hydroxylated anatase TiO2(001), with 4.7 terminal OH per nm², surface Ti atom (bonded to 5 O, and to N of the adsorbate; 1.6 Å below the adsorbate-free surface's top heavy atom) beside intact adsorbed 1,2,4-triazole, coverage 0.78 per nm² by HSE06 ΔSCF on r²SCAN+rVV10 geometries (remark: the real surface's full reconstruction is left out; its calibration, in a metal, may not carry over; less sure for a transition metal in a compound) => core-level Ti 2p3/2 binding energy (from the vacuum level of the adsorbate-free surface, calibrated to one measured line) 463.84 eV
a-SiO2 between two TiN(001) contacts (1.7 extra O/nm²), Ti atom (bonded to 5 N at 2.01 to 2.16 Å and 1 F at 2.21 Å; bonded to the added F; in the electrode's outer plane) at F on O's site (2.0 Å into the amorphous SiO2 from the electrode's outer plane) in a stack by LAK ΔSCF on r²SCAN geometries (remark: atoms' shifts narrowly missed their lab check; one small model of the interface) => core-level Ti 2p3/2 binding energy (from the Fermi level, calibrated to one measured line) 455.27 eV, core-level Ti 2p binding-energy shift (relative to the mean line inside the electrode without the defect) 0.30 eV